Computed values

Crystal & Space group & Theory & Result \\
\hline
Zr2MoAg & P4/mmm & MACE-MPA-0 (machine-learned potential) & VRH shear modulus G 35.39 GPa; Young's modulus (Voigt–Reuss–Hill average) 96.66 GPa; c11 189.3 GPa; c12 95.79 GPa; c13 93.60 GPa; c33 145.7 GPa \\
Mn2SnSe4 & I-42m & r2SCAN & VRH shear modulus G 13.60 GPa; Young's modulus (Voigt–Reuss–Hill average) 35.10 GPa; largest single-site spin moment (m_max) 4.351 μ_B; Voigt-Reuss-Hill Poisson ratio ν_VRH 0.290; vL (polycrystal) 3.132 km/s \\